Calculated properties

Y₂LuScO₆ (P2₁/c), (001) facet, 8.6 Å film | SevenNet-l3i5+D3(BJ) (machine-learned potential) | surface energy: 1.50 J/m^2
Y₂Rh₂Au (P4/mbm), (100) facet, 7.1 Å film | r²SCAN | E_vac − EF: 3.15 eV
Co3Ni3Cu (P63/m), (10-10) surface, 11.3 Å film | mBEEF | average DOS within approximately ±0.2 eV of the Fermi level: 0.776 states/eV per atom | spin polarization around the Fermi energy: -65.58 % | maximum local spin moment: 2.050 μ_B
Co₃AlSi₅ (C2/c), (110) facet, 9.7 Å film | LDA (remark: doubtful: it includes the strain energy of another functional's geometry) | surface energy: 2.41 J/m^2
AgCuIn₂Se₄ (I-42m), Sb atom occupying a Se lattice site, 1 in 16 | r²SCAN | lattice constant a: 5.949 Å | unit-cell edge length c: 11.98 Å | average distance from the impurity site to the 4 nearest atoms: 2.684 Å | ΔV_atom/V_atom: 1.065 %
Pb₃Sn₃Se₂Te₄ (C2/m) | PET-OMAD-S (machine-learned potential) | formation energy per atom: -0.37 eV atom⁻¹
CaH₂ZnSiO₅ (Cc), Cl atom occupying an O lattice site (site 5 of 5), 1 in 20 | HSE | calculated largest energy gap near the Fermi level: 4.515 eV | calculated energy gap between occupied and unoccupied states: 0.000 eV
strontium arsenide (Sr₃As₂) (P-3m1) | HSE | calculated band gap Eg: 1.13 eV